DFT results

According to PBE+D3(BJ), a sheet of Hf2ZrS2Se4 (Cm) (1 layer) has a hole mass (harmonic mean over directions) of 0.193 m_e.

According to DFT (PBE), AlInB10As12 (Cm) (remark: doubtful: the gap is so narrow that the bands may be inverted) has a hole mass (harmonic mean over directions) of 0.299 m_e.